Formula; Space group; Case; Functional; Remark; Result
Ti4InAl; P-6m2, no. 187; -; DFT (PBEsol); doubtful; ρ(300 K) 154 uOhm cm
Ti2NbAl5; Pmmm, no. 47; -; r2SCAN meta-GGA; without LO-TO splitting; top zone-centre optical mode 366 cm^-1
In5P3S3; Pmm2, no. 25; -; r2SCAN meta-GGA; -; electron effective mass m* 0.15 m₀
Si3GeO8; P-4; -; DFT (PBEsol); -; "ε∞ (isotropic average) 2.381; directionally averaged long-wavelength refractive index 1.543; extraordinary minus ordinary refractive index 0.011"
Hg2Zn3Se4Te; R3m; +0.5% biaxial strain in the (0001) plane; Stillinger-Weber (force field); without LO-TO splitting; top zone-centre optical mode 315 cm^-1
Ti3RhCo2; P4/mmm, no. 123; -; DFT (PBEsol); -; "electronic density of states near the Fermi level (within about 0.4 eV) 1.202 states/eV per atom; degree of spin polarisation around EF 2.51 %"
InGa2Al; Pmmm, no. 47; -; r2SCAN+SOC; -; "electronic density of states near the Fermi level (within about 0.2 eV) 0.391 states/eV per atom; avg. Fermi velocity vF 10.69 10⁵ m/s"
TaVPt6; Cmmm, no. 65; ε_biax = +2.4% in the (001) plane; HSE12s; -; cell volume per atom 16 Å³/atom
Ga2S2Se; Imm2, no. 44; -; DFT (PBEsol); -; heat of formation -0.6 eV atom⁻¹
AuGaTe2; I-42d, no. 122; -; PBEsol+D3; -; cell volume per atom 30 Å³/atom
V3TiC2Ge2; P3m1, no. 156; -; PET-OMat-S (machine-learned potential); -; "single-crystal elastic constant C44 139.0 GPa; Hill-averaged Poisson ratio 0.239; longitudinal sound velocity vl (polycrystalline) 7.125 km s⁻¹; S-wave velocity of the polycrystalline material 4.171 km s⁻¹; Debye temperature from elastic wave velocities 597.6 K"
SnSi3; Pmmn, no. 59; ε_biax = -0.75% in the (010) plane; DFT (PBEsol); -; "strain energy 1.402 meV per atom; mean in-plane normal stress in the tension-positive convention -1.224 GPa"